First-principles data

PET-MAD-S 1.6 (machine-learned potential) gives Cu substituting for Al in AlB2 (P6/mmm) (1 out of 8) a substitution energy of 0.90 eV.

r²SCAN gives Nb substituting for Si in beta-Y2Si2O7 (1 out of 6) a net spin moment of the cell of 1 μB.

rev-vdW-DF2 predicts that B substituting for C (site 8 of 8) in HfNbV2C4 (R3m) (with 4.17% boron) has a density of states within about 0.4 eV of the Fermi level of 0.417 states/eV per atom.

HSE06+D3 predicts that Al2Te2BrI (P1) has a volume of 37.6 Å³ per atom.